Crystal, Space group, Functional, Average on-site IFC (Mg) [N/m], Average on-site IFC (Al) [N/m], Average on-site IFC (Se) [N/m], Average on-site IFC (S) [N/m]
Al2 Mg1 S2 Se2, "R-3m, no. 166", r²SCAN+rVV10, 88, 187, 137, 145